DFT results

Q: What does r2SCAN give for lanthanum ytterbium oxide perovskite (100) (9.0 Å thick film)?
A: The surface energy per unit area is 1.16 J/m^2.

Q: What does LDA+U give for K2VCl3F (010) in Immm, no. 71 (7.3 Å thick film) (remark: not the ground state; doubtful: it includes the strain energy of another functional's geometry)?
A: The surface energy per unit area is 0.45 J/m^2.

Task: estimate the r2SCAN+SOC result for the (11-20) surface of Ru3Ir in P-6m2 (8.1 Å film) (remark: doubtful: it includes the strain energy of another functional's geometry).
Answer: surface energy per unit area 3.62 J/m^2

Task: estimate the PBEsol result for the (010) surface of SnGeBi2Se5 in Cm (8.7 Å film).
Answer: surface energy per unit area 0.27 J/m^2